Crystal, System, Functional, Remark, Result
Co-site W at the Σ11 symmetric tilt grain boundary with (113) boundary plane and [1-10] tilt axis in fluorite CoSi₂, "replacing Co at the most open boundary site, coverage of one solute atom per 0.94 nm²", r2SCAN meta-GGA, not checked against measurements, "segregation energy from its most stable form, off the lattice sites beside an empty Co site, in bulk CoSi2 (negative if bound) -1.88 eV"
aqueous cleavage of the Al-O bond of [Al(OH)3-OSi(OH)3]⁻ (a cluster model of a silicate of Al) by HF with H3O⁺, "explicit solvation by 3 extra waters, 1 molar etchant in preassociated form, bond from metal to entering group formed first", ωB97M-V/SMD//B3LYP-D4, "this method missed its lab check; includes the metal's uptake of water; the metal may hold too few waters; forms with a further bridge, which can be much lower, were left out", ΔG of the reactant complex vs. separated reactants (25 °C) -54.7 kJ/mol
"initially bare Si(100), with buckled dimers (p(2×2)), after adding 8.5 F per nm²", "one impact of a neutral 25 eV Ar atom, incident along the normal, aimed at a point 0.1 Å from the highest Si atom, on a line that passes 0.78 Å from F 1.4 Å above the top and 0.10 Å from Si at the top, slab at 0 K", r2SCAN+rVV10 on r2SCAN geometries, "not checked against measurements; one trajectory, not a mean", "permanent energy change of the relaxed substrate and any sputtered or scattered species at rest, referenced to the unbombarded substrate and free projectile 3.55 eV"
a Ga dangling bond (backed by three N) near the interface of SiO2 on the polar faces of GaN, "0.7 Å into the GaN from interface 1, the Ga face, (0001), of GaN against SiO2, total charge 0, reaction: among the atoms of Ga-F + H2O, a step that breaks Ga-F, Ga-O and Ga-O and forms Ga-O, Ga-O and Ga-F", HISS, one path at one site in one model; a more direct path may be much lower; not checked against measurements, transition-state energy relative to the isolated neutral passivated site and gas-phase H₂O 0.18 eV
Al(C₂H₅)₃ on the Al-terminated (110) surface of D0₂₃ ZrAl₃, -, rev-vdW-DF2, "this method missed its lab check on binding energies; some starts fell apart, so it may be short-lived", harmonic Gibbs free energy of adsorption at 10 Pa and 200 °C 0.09 eV; harmonic Gibbs free energy of adsorption at 10 Pa and 300 °C 0.39 eV; harmonic Gibbs free energy of adsorption at 10 Pa and 400 °C 0.68 eV
amorphous Ga-Zn oxide (Ga:Zn = 1:2), "O atom (neighbours Ga at 1.83 Å (which has 5 O), Zn at 1.88 Å (4 O), Zn at 1.94 Å (4 O)), defect-free, quenched sample 6, 1 eV broadening, energy scale calibrated to ZnO's measured peak", r2SCAN with half a core hole, not checked against measurements; a learned potential made the glass, O K-edge absorption intensity at the top of peak 1 of 3 (as a cross section) 0.82 Mb; peak absorption cross section at the oxygen K edge (2nd peak out of 3) 1.04 Mb; O K-edge XANES peak cross-section (peak 3 of 3) 0.54 Mb
α-cristobalite SiO2(101) with 4.9 single silanols per nm², "In atom (bonded to 3 Br, and to O of the surface) of intact adsorbed InBr3, coverage 0.61 per nm²", PBEsol ΔSCF on r2SCAN+rVV10 geometries, not checked against measurements, "In 3d5/2 XPS peak shift in binding energy, referenced to In with 3 bonded Br neighbours in InBr₃ vapour -1.28 eV"
gas-phase reaction PtF₆ + HBr → PtBrF₅ + HF, -, r2SCAN-D4//ωB97X-D3(BJ), the same calculation in ωB97M-V missed its lab check on activation energies; strong spin-orbit coupling is left out, enthalpy of the transition state at 298 K relative to the separated reactants for step 2 of 2 on the triplet pathway -8.4 kJ/mol